First-principles data

- CH3N(CH)CCH2 adsorbed on the Al/Co-terminated CoAl(110) surface: RPBE//rev-vdW-DF2 (remark: the same calculation in rev-vdW-DF2 missed its lab check) ΔE_form with CH4, NH3 and H2 gases as the energy reference 5.95 eV
- F at an interstitial site in amorphous In-Zn oxide (In:Zn = 1:5 at. ratio), at a site where it rests at charge -1 as a fluoride ion, with F bonded to Zn at 1.99 Å, Zn at 2.01 Å, Zn at 2.17 Å, Fermi level at the conduction band minimum, against ½F2: DFT-r2SCAN (remark: a learned potential made the glass; not checked against measurements; one site in one model; includes a lasting rearrangement of the glass) formation energy at charge -1 -3.28 eV
- CHCHO adsorbate on Ru(10-11): RPBE//rev-vdW-DF2 (remark: the same calculation in rev-vdW-DF2 missed its lab check) ΔE_form with CH4, H2O and H2 gases as the energy reference 2.58 eV
- CH2CHCC on the Al-terminated (110) surface of Al3Ta: RPBE//rev-vdW-DF2 (remark: the same calculation in rev-vdW-DF2 missed its lab check) formation energy ΔEf with respect to gaseous CH4 and H2 6.19 eV
- TiCp2 adsorbed on Si-terminated C54-TiSi2(111): RPBE//rev-vdW-DF2 (remark: the same calculation in rev-vdW-DF2 missed its lab check) E_f [reference phases: Ti(s), CH4(g), H2(g)] 11.56 eV
- H interstitial near the amorphous Al2O3/amorphous InGa3Zn2O8 interface, 4.0 Å into the amorphous InGa3Zn2O8 from interface 1, bonded to 1 O at charge +1, bonded to 1 Ga + 1 Zn at charge -1, Fermi level at the VBM of amorphous InGa3Zn2O8, against H2 molecules: DFT-r2SCAN (remark: one site in one model; includes a wider rearrangement of the stack; not checked against measurements) formation energy of the defect with charge q = -1 2.69 eV
- HfNBr2 adsorbed on the Hf/N-terminated HfN(100) surface: rev-vdW-DF2 (remark: this method missed its lab check; the program warned about an electronic state) ΔEf [Hf(s), HBr(g), NH3(g), H2(g) reference] -5.53 eV
- N_O in a-InGaZnO4, mean over 3 sites with 3 In + 1 Zn around the defect's anion, Fermi level at the conduction band minimum, against ½N2 and ½O2: DFT-HSE06 (remark: a learned potential made the glass; not checked against measurements, and a related check on crystals missed; a single hole may be bound too weakly) formation energy at charge 0 4.86 eV
- Al(N(CH3)2)2(ads) on NiAl(110) terminated by a mixed Al/Ni layer: RPBE//rev-vdW-DF2 (remark: the same calculation in rev-vdW-DF2 missed its lab check) ΔEf [Al(s), CH4(g), NH3(g), H2(g) reference] 3.50 eV
- O vacancy in the near-interface region of crystalline monoclinic HfO2(001) on amorphous SiO2, 3.5 Å into the monoclinic HfO2 from interface 2, at a site bonded to 3 Hf, Fermi level at the VBM of monoclinic HfO2, against O2 molecules: DFT-HSE06 (remark: one site in one model; not checked against measurements) formation energy of the defect with charge q = 0 6.46 eV, formation energy of the defect with charge q = -1 11.84 eV, formation energy of the defect with charge q = -2 17.28 eV
- cyclo-CCHCH(O)CHCHCH adsorption structure on Rh(211): RPBE//rev-vdW-DF2 (remark: the same calculation in rev-vdW-DF2 missed its lab check) ΔE_form with H2O, CH4 and H2 gases as the energy reference 8.71 eV
- Cl interstitial in amorphous In-Ga-Zn-O (In:Ga:Zn = 1:3:6), at a site where it rests at charge -1 as a chloride ion, with Cl bonded to Zn at 2.53 Å, Ga at 2.58 Å, Zn at 2.71 Å, Zn at 2.77 Å, In at 2.84 Å, Fermi level at the conduction band minimum, against ½Cl2: HSE06 (relaxed in HSE06) (remark: a learned potential made the glass; not checked against measurements; one site in one model) formation energy at charge -1 -0.83 eV
- interstitial O in amorphous Ga-Zn oxide (Ga:Zn = 5:1), at a site where it rests at charge 0 as a peroxide ion, with O bonded to Ga at 1.87 Å, and O bonded to Ga at 1.87 Å, Ga at 2.11 Å, Fermi level at the conduction band minimum, against ½O2: HISS (remark: a learned potential made the glass; not checked against measurements, and a related check on crystals missed; one site in one model; includes a lasting rearrangement of the glass) formation energy at charge -2 -3.24 eV
- flake-C10 adsorbed on Mo(110), flake-C10: two fused rings of six bare carbon atoms: rev-vdW-DF2 (remark: this method missed its lab check) formation energy ΔEf with respect to gaseous CH4 and H2 12.59 eV
- H at an interstitial site in amorphous In-Zn oxide (In:Zn = 1:1 at. ratio), mean over sites, Fermi level at the conduction band minimum, against ½H2: DFT-r2SCAN (remark: a learned potential made the glass; not checked against measurements; some of its traps are shallow in r2SCAN, and may ionise in a larger cell) formation energy at charge -1 0.98 eV, E_form at charge -1 (only hydride sites included at charge -1) 1.45 eV
- Ir(CH3NC(CH3)NCH2) adsorbed on Al/Ir-terminated IrAl(110): rev-vdW-DF2 (remark: this method missed its lab check) ΔEf [Ir(s), CH4(g), NH3(g), H2(g) reference] 4.90 eV
- F-for-O substitution in amorphous In-Zn oxide with 1 In to every 2 Zn, at an O site originally bonded to In at 2.11 Å, In at 2.13 Å, In at 2.26 Å, In at 2.32 Å, Fermi level at the conduction band minimum, against ½F2 and ½O2: HSE06 (relaxed in HSE06) (remark: a learned potential made the glass; not checked against measurements; one site in one model; the ion has left its site, so it's more like an interstitial near a neutral vacancy; includes a lasting rearrangement of the glass) formation energy at charge -1 0.28 eV
- Al(CH3)2 on Al-terminated RuAl(100) with 22.3 Ru atoms per nm² preadsorbed, 1.07 nm² cell: RPBE//rev-vdW-DF2 (remark: the same calculation in rev-vdW-DF2 missed its lab check on clean surfaces; the program warned about an electronic state; an adsorbed state may be short-lived; the layer is metastable) E_f [reference phases: Al(s), CH4(g), H2(g)] -0.62 eV, adsorption energy relative to that on the clean surface (positive = destabilized) -2.08 eV
- one added water molecule (whole or as two hydroxyls) in amorphous In-Ga oxide (In:Ga = 3:1), at a site beside a void where it rests at charge 0 as two hydroxyls, with O bonded to Ga at 1.94 Å, In at 2.18 Å, and O bonded to In at 2.21 Å, In at 2.23 Å, Fermi level at the conduction band minimum, against water vapour: HISS (remark: a learned potential made the glass; not checked against measurements, and a related check on crystals missed; without dispersion; one site in one model) formation energy at charge 0 -1.31 eV
- F at an interstitial site in amorphous In-Ga oxide (In:Ga = 1:1 at. ratio), at a site where it rests at charge -1 as a fluoride ion, with F bonded to Ga at 1.99 Å, In at 2.11 Å, Fermi level at the conduction band minimum, against ½F2: DFT-HSE06 (remark: a learned potential made the glass; not checked against measurements; one site in one model) formation energy at charge -1 -2.98 eV
- cyclo[C(CH2CH3)(SiCl2)CHCHCHCH] on Ru/Si-terminated RuSi(110) in the CsCl structure type: rev-vdW-DF2 (remark: this method missed its lab check) formation energy w.r.t. CH4(g) + SiH4(g) + HCl(g) + H2(g) 3.30 eV
- CF3C(O)CC(CF3)O adsorbate on Cu(111): r2SCAN+rVV10//rev-vdW-DF2 (remark: the same calculation in rev-vdW-DF2 missed its lab check) formation energy w.r.t. H2O(g) + CH4(g) + HF(g) + H2(g) 10.29 eV
- cyclo[C(CH3)(SiCl2)CHCHCHCH] adsorbed on Si-terminated ZrSi2(021) (axes c < a < b): rev-vdW-DF2 (remark: this method missed its lab check) formation energy w.r.t. CH4(g) + SiH4(g) + HCl(g) + H2(g) 3.40 eV
- SiH2OH adsorbate on the silicon-terminated (112) face of tetragonal-phase WSi2: rev-vdW-DF2 (remark: this method missed its lab check; some starts fell apart, so it may be short-lived) ΔE_form with H2O, SiH4 and H2 gases as the energy reference -1.70 eV
- CH2CC adsorbed on the Ni/Si-terminated NiSi(111) surface: optB88-vdW//rev-vdW-DF2 (remark: the same calculation in rev-vdW-DF2 missed its lab check) formation energy ΔEf with respect to gaseous CH4 and H2 3.76 eV
- (N2)_i in amorphous In–Ga–Zn–O (In:Ga:Zn = 5:1:3), at a site beside a void where it rests at charge 0 as an N2 molecule, with N bonded to no metal, and N bonded to Zn at 2.40 Å, Fermi level at the conduction band minimum, against N2 gas: HSE06 (relaxed in HSE06) (remark: a learned potential made the glass; not checked against measurements; without dispersion; one site in one model) formation energy at charge 0 1.90 eV
- interstitial F in amorphous In-Ga oxide (In:Ga = 1:5), at a site where it rests at charge -1 as a fluoride ion, with F bonded to Ga at 1.99 Å, In at 2.20 Å, Fermi level at the conduction band minimum, against ½F2: HSE06 (relaxed in HSE06) (remark: a learned potential made the glass; not checked against measurements; one site in one model) formation energy at charge -1 -3.65 eV
- molecule of O2 occupying an interstice in an amorphous oxide of In and Zn in the atomic ratio 2:1, at a site beside a void where it rests at charge 0 as a triplet O2 molecule, with O bonded to Zn at 2.18 Å, In at 2.62 Å, and O bonded to In at 2.59 Å, Fermi level at the conduction band minimum, against O2 gas: DFT-r2SCAN (remark: a learned potential made the glass; not checked against measurements, and a related check on crystals missed; without dispersion; one site in one model) formation energy at charge 0 1.46 eV
- O-site N dopant in amorphous InGaZnO (In/Ga/Zn = 3/1/2), at an O site originally bonded to Ga at 1.85 Å, Zn at 2.02 Å, Zn at 2.05 Å, In at 2.11 Å, Fermi level at the conduction band minimum, against ½N2 and ½O2: HISS (remark: a learned potential made the glass; not checked against measurements, and a related check on crystals missed; one site in one model; includes a lasting rearrangement of the glass) formation energy at charge +1 5.81 eV
- (N2)_i in amorphous In–Ga–Zn–O (In:Ga:Zn = 2:1:2), at a site beside a void where it rests at charge 0 as an N2 molecule, with N bonded to no metal, and N bonded to Zn at 2.41 Å, Fermi level at the conduction band minimum, against N2 gas: DFT-HSE06 (remark: a learned potential made the glass; not checked against measurements; without dispersion; one site in one model) formation energy at charge 0 1.49 eV
- F interstitial in amorphous In-Ga-Zn-O (In:Ga:Zn = 4:1:1), at a site where it rests at charge -1 as a fluoride ion, with F bonded to Zn at 2.00 Å, Ga at 2.04 Å, Fermi level at the conduction band minimum, against ½F2: HISS (remark: a learned potential made the glass; not checked against measurements; one site in one model) formation energy at charge -1 -3.26 eV
- O-site F dopant in amorphous InGaZnO (In/Ga/Zn = 4/2/3), at an O site originally bonded to Ga at 1.80 Å, Zn at 1.89 Å, In at 2.14 Å, Fermi level at the conduction band minimum, against ½F2 and ½O2: DD-PBE0 (remark: a learned potential made the glass; not checked against measurements; one site in one model) formation energy at charge +1 -0.27 eV